Task: estimate the r2SCAN+D3(BJ)-ATM result for the (100) facet of perovskite YGaO3 (8.3 Å film).
Answer: electron affinity 3.2 eV

Task: estimate the rVV10 result for a free-standing 2D crystal of monoclinic USb2O6 (space group C2/m, No. 12) (2 layers).
Answer: electron affinity 4.5 eV